Simulation summary

| compound | space group | method | result |
|---|---|---|---|
| Al₂CaSe₄ | Cccm | G0W0 with the Wannier-Mott model (from r²SCAN) | energy of the lowest direct exciton by G0W0 and the Bethe-Salpeter equation 4.49 eV |
| KP₂N₃F₂ | P31m | G0W0 with the Bethe-Salpeter equation (from r²SCAN) | energy of the lowest direct exciton by G0W0 and the Bethe-Salpeter equation 7.06 eV; theoretical binding energy of the exciton that the optical gap counts 1.63 eV |
| LiAl7Si2N10 | P21 | G0W0 with the Wannier-Mott model (from r²SCAN) | energy of the lowest direct exciton by G0W0 and the Bethe-Salpeter equation 6.13 eV |